Cd4TeSSe2 in P3m1, 1 + 1 superlattice by PBE+D3(BJ) => G_H 10.68 GPa, E_VRH 29.79 GPa, elastic stiffness c11 63.66 GPa, elastic stiffness c12 42.37 GPa, elastic stiffness c13 34.89 GPa, elastic stiffness c33 74.43 GPa
Hf2Zr2H7O in Pm, 2 + 2 superlattice by SevenNet-l3i5 (machine-learned potential) => G_H 26.04 GPa, E_VRH 74.42 GPa
HfPdCdZn in Pmmm by PET-MAD-S 1.6 (machine-learned potential) => G_H 37.04 GPa, E_VRH 100.4 GPa, ω_max(Γ) of the simulation cell 186.4 cm⁻¹, ν_H 0.356, longitudinal sound velocity v_l (polycrystalline) 3.885 km s⁻¹, aggregate shear-wave velocity V_S 1.839 km s⁻¹
ZnCdHg2S2Te2 in P3m1, 1 + 1 superlattice by Stillinger-Weber (force field) => G_H 21.17 GPa, E_VRH 56.32 GPa, elastic stiffness c11 81.89 GPa, elastic stiffness c12 42.30 GPa, elastic stiffness c13 39.17 GPa, elastic stiffness c33 93.08 GPa
RbAgY2F8 in P2/m, 1 + 1 superlattice by SevenNet-l3i5+D3(BJ) (machine-learned potential) => G_H 24.65 GPa, E_VRH 64.95 GPa
MoWB4 in P-3m1, 4 + 4 superlattice by PET-MAD-S 1.6 (machine-learned potential) => G_H 193.9 GPa, E_VRH 466.4 GPa, ν_H 0.203, longitudinal sound velocity v_l (polycrystalline) 7.290 km s⁻¹, aggregate shear-wave velocity V_S 4.451 km s⁻¹, Debye temperature Θ_D from the average sound velocity 700.0 K
Hf2TaNbC2N2 in R3m, 1 + 1 superlattice by PET-OMat-S (machine-learned potential) => G_H 149.1 GPa, E_VRH 376.5 GPa, elastic stiffness c11 465.6 GPa, elastic stiffness c12 161.0 GPa, elastic stiffness c13 172.1 GPa, elastic stiffness c33 433.1 GPa
CuAu-ordered Ga2SbAs, 1 + 1 superlattice by PET-OMAD-S (machine-learned potential) => G_H 32.72 GPa, E_VRH 81.60 GPa, ν_H 0.247, calculated Vickers hardness (empirical relation) 4.941 GPa, longitudinal sound velocity v_l (polycrystalline) 4.221 km s⁻¹, aggregate shear-wave velocity V_S 2.447 km s⁻¹
Co2Zn2O2TeSe in P3m1, 1 + 1 superlattice by SevenNet-l3i5 (machine-learned potential) => G_H 16.22 GPa, E_VRH 45.47 GPa, elastic stiffness c11 95.19 GPa, elastic stiffness c12 68.66 GPa, elastic stiffness c13 60.87 GPa, elastic stiffness c33 125.0 GPa
Hg2Zn2Se2TeS in P3m1, 1 + 1 superlattice by PET-OMat-S+D3(BJ) (machine-learned potential) => G_H 16.36 GPa, E_VRH 44.41 GPa, elastic stiffness c11 68.59 GPa, elastic stiffness c12 41.40 GPa, elastic stiffness c13 37.55 GPa, elastic stiffness c33 101.8 GPa
NbSiCSn in Pmn21 by MACE-MPA-0 (machine-learned potential) (remark: doubtful: it relaxed to a cell whose proportions differ from the given one's by over 8%) => G_H 53.51 GPa, E_VRH 142.1 GPa, ω_max(Γ) of the simulation cell 700.0 cm⁻¹, ν_H 0.327, longitudinal sound velocity v_l (polycrystalline) 5.590 km s⁻¹, aggregate shear-wave velocity V_S 2.833 km s⁻¹
Nb4AsP3 in Cm by MACE-MPA-0 (machine-learned potential) => G_H 104.5 GPa, E_VRH 267.5 GPa, ν_H 0.280, longitudinal sound velocity v_l (polycrystalline) 6.989 km s⁻¹, aggregate shear-wave velocity V_S 3.863 km s⁻¹, Debye temperature Θ_D from the average sound velocity 508.6 K